crystal & system & functional & remark & ground-state q_Bader(Ir) [e] & net Bader charge of the core-ionized iridium atom, core-hole charge included [e] & CLS_max − CLS_min for Ir 4f7/2 over like atoms (initial state) [eV] \\
\hline
Ir(111)-(2×2)-O (θ = 1/4, fcc sites) & surface Ir atom (bonded to 9 Ir, and to Cl of the adsorbate; 1.2 Å below the adsorbate-free surface's top heavy atom; one of 2 alike) beside intact adsorbed TaCl5, coverage 0.98 per nm² & r2SCAN on r2SCAN+rVV10 geometries & at best metastable, as a reacted form is lower; a bond of the surface opens & 0.11 & -0.06 & 0.23 \\